DFT results

Ag1 As1 K1 Rb1 [P21/m] by WC => computed energy gap 1.02 eV
Ir2 Ni1 O6 [P42/mnm] by PBEsol => lowest optical-branch frequency at the BZ center (negative for an imaginary mode) 98.71 1/cm
Hf2 Pt1 S3 Se3 [Cm], 2D slab, 1L by HISS => average electron effective mass 0.37 mₑ
YAg2In [Fm-3m] by HSE06 (remark: doubtful: it includes the strain energy of another functional's geometry) => formation energy from the elements -0.44 eV/atom
Ga1 Ge1 La1 Zn2 [Imm2], (010)-oriented surface, 4.3 Å thin film by LDA => average DOS within approximately ±0.2 eV of the Fermi level 0.927 states/eV per atom
Sn2Ge3SSe4 [Cm], Tl substituting for Sn (next to 6 Se), 1 in 6 by BEEF-vdW (remark: doubtful: it includes the strain energy of another functional's geometry) => substitution energy E_sub 0.40 eV
Mg5 Ni1 [P-62m], cobalt replacing nickel, 1/6 substitution by LDA (remark: doubtful: it includes the strain energy of another functional's geometry) => substitution energy E_sub 0.85 eV
Mo3 Ta2 [R-3m] by PET-OMat-S (machine-learned potential) (remark: without LO-TO splitting) => highest optical phonon frequency at Γ 237 1/cm
Al4 As4 In1 P1 [Cm] by HSE06 => minimum nearest-neighbour distance 2.377 angstrom
Ag1 N1 O3 [P21212], sodium replacing silver, 1/8 substitution by LMBJ => computed largest Eg near the Fermi energy 3.133 eV, computed HOMO-LUMO gap 3.133 eV
Co1 P1 S1 [P21/c] by PBEsol (remark: doubtful: the gap is so narrow that the bands may be inverted) => average electron effective mass 1.39 mₑ
CsCl-type RuSi [Pm-3m], Cu substituting for Ru, 1 in 16 by PBEsol => average DOS within approximately ±0.4 eV of the Fermi level 0.228 states/eV per atom